DFT results

| Compound | Symmetry | Theory | Result | observed |
|---|---|---|---|---|
| monoclinic WO3 | P21/c | r2SCAN+U | elastic shear modulus 48 GPa; E-modulus 104 GPa | - |
| silicon(II) sulfide | Cmc21 | r2SCAN+D4 | elastic shear modulus 21 GPa; E-modulus 51 GPa | - |
| ordered SnTe0.25Se1.75 | R3m | r2SCAN | elastic shear modulus 22 GPa; E-modulus 55 GPa | - |
| Zr2CN | Fd-3m | PBEsol | elastic shear modulus 180 GPa; E-modulus 437 GPa | - |
| potassium magnesium hydride | Pm-3m | r2SCAN+rVV10 | elastic shear modulus 36 GPa; E-modulus 82 GPa | - |
| CuLiSe | F-43m | r2SCAN | elastic shear modulus 34 GPa; E-modulus 87 GPa | - |
| Nb6Ta3H5O7 | P4/mmm | r2SCAN | elastic shear modulus 110 GPa; E-modulus 288 GPa | - |
| ScKSi | P4/nmm | r2SCAN | elastic shear modulus 17 GPa; E-modulus 42 GPa | - |
| V2HfPbO8 | P-1 | r2SCAN | elastic shear modulus 44 GPa; E-modulus 116 GPa | - |
| Sc9Ta3Mo8Ge4Si12 | Pm | r2SCAN | elastic shear modulus 104 GPa; E-modulus 256 GPa | - |
| IrK3B | P4/nmm | r2SCAN | elastic shear modulus 10 GPa; E-modulus 24 GPa | - |
| BiK3Te3 | P213 | r2SCAN | elastic shear modulus 7 GPa; E-modulus 17 GPa | - |
| TiHf2SiO8 | I-4 | r2SCAN | elastic shear modulus 55 GPa; E-modulus 152 GPa | - |
| Po2Te | P-3m1 | r2SCAN | elastic shear modulus 12 GPa; E-modulus 30 GPa | - |
| MgTe8 | C2 | r2SCAN+rVV10 | elastic shear modulus 15 GPa; E-modulus 38 GPa | - |
| Ti4Mn5O18 | P-1 | r2SCAN | elastic shear modulus 74 GPa; E-modulus 195 GPa | - |
| 1T'-TaTe2 | C2/m | r2SCAN+rVV10 | elastic shear modulus 26 GPa; E-modulus 65 GPa | - |
| MoNb8C9 | P-31m | r2SCAN | elastic shear modulus 207 GPa; E-modulus 509 GPa | - |
| MAX-phase GaTi2N | - | r2SCAN | elastic shear modulus 121 GPa; E-modulus 294 GPa | - |
| WAlO4 | Cmmm | r2SCAN+U | elastic shear modulus 130 GPa; E-modulus 332 GPa | - |
| WN | Pm-3m | r2SCAN | elastic shear modulus 246 GPa; E-modulus 604 GPa | WN (phase not stated): Young's modulus = 390 GPa (single crystal) |
| ScYCa4N4 | P3m1 | r2SCAN | elastic shear modulus 24 GPa; E-modulus 63 GPa | - |
| NbAlMg2O6 | R3 | r2SCAN | elastic shear modulus 94 GPa; E-modulus 240 GPa | - |
| PdNi3O8 | R-3m | r2SCAN | elastic shear modulus 66 GPa; E-modulus 166 GPa | - |
| BaSbF5 | Pbcm | r2SCAN+rVV10 | elastic shear modulus 19 GPa; E-modulus 48 GPa | - |
| NiLi2O3 | C2/m | r2SCAN+U | elastic shear modulus 92 GPa; E-modulus 224 GPa | - |
| Tc3O8 | Cmmm | r2SCAN | elastic shear modulus 98 GPa; E-modulus 257 GPa | - |
| Cu2Nb4O11 | P21 | r2SCAN+U | elastic shear modulus 55.3 GPa; E-modulus 148 GPa | - |
| NaAgIn2Se4 | P2/c | r2SCAN+rVV10 | elastic shear modulus 28 GPa; E-modulus 72 GPa | - |
| Li3Y4MgSn4Bi4 | P-42m | r2SCAN+rVV10 | elastic shear modulus 33 GPa; E-modulus 81 GPa | - |
| InNb5ZrSb | Pmm2 | r2SCAN+rVV10 | elastic shear modulus 40 GPa | - |
| Al4AgNa2Ge2 | I4/mmm | r2SCAN | elastic shear modulus 31 GPa; E-modulus 77 GPa | - |